At the DFT-r2SCAN level, the (012) surface of MgSiAsP in I212121 shows an ionization potential of 5.42 eV.

At the DFT-r2SCAN level, Ba3Ta4O12 in P-6m2 shows a density of 7.63 g/cm³, an energy above competing phases of 120 meV/atom and a cohesive energy of 6.90 eV/atom.

At the DFT-r2SCAN level, Hf3GeO8 in I-42m shows a volume of 10.8 Å³ per atom.

At the DFT-r2SCAN level, the (1 0 0) facet of NiAuSn in Pnma (non-spin-polarized) shows a surface energy of 1.13 J/m².

At the DFT-r2SCAN level, Cu2ZnSiTe4 in I-4 shows a volume of 26.6 Å³ per atom.

At the DFT-r2SCAN level, MnCo3Si4 in R3 shows a bulk modulus of 229 GPa.

According to DFT-r2SCAN, Mn3Ga4 in C2/m has a volume of 15.5 Å³ per atom.

At the DFT-HSE06 level, low kalsilite (KAlSiO4) shows a calculated least direct gap of 6.43 eV.

At the a photovoltaic cell's simulation (drift-diffusion, with HSE06's gap and AMSET on r2SCAN's bands) level, ordered W0.25Mo0.75Se2 in P-6m2 shows a cell efficiency under the lamp of 13.4 %, a fill factor under the lamp of 68 %, a short-circuit current per watt under the lamp of 446 mA/W and an open-circuit voltage under the lamp of 0.44 V.

At the DFT-r2SCAN level, MnCu5 in C2/m shows a largest atomic moment of 3.83 μB, a magnetisation of 0.67 T, a size of the spin polarisation at Fermi level of 23 % and a lead of parallel spins over the best other order of 27 meV per magnetic atom.

According to diffusion Monte Carlo on cohesion (with LDA's fixed nodes), Ca2P2S6 in P21/c has a cohesive energy by diffusion Monte Carlo of 4.04 eV per atom.

According to DFT-r2SCAN, Ni7Pd in Fm-3m has a largest atomic moment of 0.88 μB, a magnetisation of 0.73 T, a size of the spin polarisation at Fermi level of 77 % and a lead of parallel spins over the best other order of 66 meV per magnetic atom.